Simulation summary

| crystal | space group | system | experimental value | theory | computed band gap [eV] |
|---|---|---|---|---|---|
| barium chromate (001) surface | #63 | 11.9 Å film | bulk BaCrO4 (Pnma): band gap 2.6 eV | HSE | 4.05 |